compound & symmetry & system & functional & remark & ΔE$_f$ [eV] \\
\hline
hexagonal Y$_7$Rh$_3$ & P6$_3$mc & neutral vacant Y site (site 1 of 3), Y-rich limit, 40-atom supercell & hybrid DFT (HSE06) & doubtful: it includes the strain energy of another functional's geometry & 2.46 \\
Mg14YSn & Amm2 & neutral C interstitial, 32-atom cell, from the pure elements & DFT (LDA) & doubtful: it includes the strain energy of another functional's geometry & 1.13 \\
orthorhombic Sc$_3$AsS$_2$ & Immm & neutral interstitial As, relative to the pure elements, supercell of 30 atoms & hybrid DFT (HSE06) & doubtful: it includes the strain energy of another functional's geometry & 3.59 \\
tetragonal ZrPd$_{14}$Bi & P4/mmm & neutral Bi on the Pd site (site 2 of 5), relative to the pure elements, supercell of 32 atoms & SOGGA & doubtful: it includes the strain energy of another functional's geometry & -1.46 \\